With hybrid DFT (HSE06), we obtain for Cu2SiTe3 in Cc a calculated minimum vertical gap between the valence and conduction bands of 1.00 eV and a calculated band gap including spin-orbit coupling of 0.67 eV.
With hybrid DFT (HSE06), we obtain for Zn2I3Br in Cmc2_1, no. 36 a calculated minimum vertical gap between the valence and conduction bands of 3.48 eV, a calculated band gap including spin-orbit coupling of 3.32 eV, a theoretical density of 4.05 g/cm³ and an energy above the convex hull of competing phases of 19 meV/atom.
Calculations on DyMoO4Br in P-1, no. 2 with hybrid DFT (HSE06) (remark: 4f levels left out) yield a calculated minimum vertical gap between the valence and conduction bands of 3.07 eV and a calculated band gap including spin-orbit coupling of 2.74 eV.
With hybrid DFT (HSE06), we obtain for Ga2ZrSe4 in R3m, no. 160 a calculated minimum vertical gap between the valence and conduction bands of 1.88 eV, a calculated band gap including spin-orbit coupling of 1.01 eV, a theoretical density of 4.64 g/cm³ and an energy above the convex hull of competing phases of 1 meV/atom.
Calculations on rubidium zinc bromide (Rb2ZnBr4) in P2_1/m, no. 11 with r²SCANh yield a calculated minimum vertical gap between the valence and conduction bands of 5.04 eV, a calculated band gap including spin-orbit coupling of 4.94 eV and a theoretical density of 3.67 g/cm³.
With hybrid DFT (HSE06), we obtain for α-Bi2O3 in P21/c a calculated minimum vertical gap between the valence and conduction bands of 3.59 eV and a calculated band gap including spin-orbit coupling of 3.08 eV. Experimentally, it has a band gap of 2.8 eV (α, monoclinic). Experimentally, Bi2O3 (β, tetragonal, P-421c) has a band gap of 2.58 eV.
With hybrid DFT (HSE06), we obtain for aluminum orthotantalate (AlTaO4) in I-4m2, no. 119 a calculated minimum vertical gap between the valence and conduction bands of 4.06 eV.
With HSE06+D3, we obtain for LuBiO4 in C2/c, no. 15 a calculated minimum vertical gap between the valence and conduction bands of 2.43 eV, a calculated band gap including spin-orbit coupling of 2.39 eV, a theoretical density of 10.03 g/cm³ and an energy above the convex hull of competing phases of 6 meV/atom.